First-principles data

B20 RuGe, (0 0 1) face, 7.2 Å film by revPBE (remark: doubtful: it includes the strain energy of another functional's geometry) => E_surf 1.48 J/m2
RhAl3 (P4/mmm), (1 1 0) face, 6.1 Å film by GGA-PBE => E_surf 1.46 J/m2
ZrGeO4 (I41/a), (001) surface, 10.5 Å film by PET-OMat-S (machine-learned potential) => E_surf 0.85 J/m2
Ga5AsSb4 (I-4), (100) surface, 4.8 Å film by GGA-PBEsol => E_surf 0.83 J/m2
VCo2NiSi2 (Pmn21), (1 0 0) face, 5.4 Å film by GGA-PBE => E_surf 2.29 J/m2
InAlP2 (Pmc21), (1 1 0) face, 10.4 Å film by rVV10 => E_surf 0.80 J/m2
Al6P2As3Sb (Cm), (0 1 0) face, 18.2 Å film by GGA-PBEsol (remark: doubtful: it includes the strain energy of another functional's geometry) => E_surf 0.74 J/m2
face-centered tetragonal In, (1 0 1) face, 13.8 Å film by PET-OMat-S (machine-learned potential) => E_surf 0.26 J/m2; vs observed: In (I4/mmm): mean surface energy = 0.674 J/m² (high temperature, near melting point)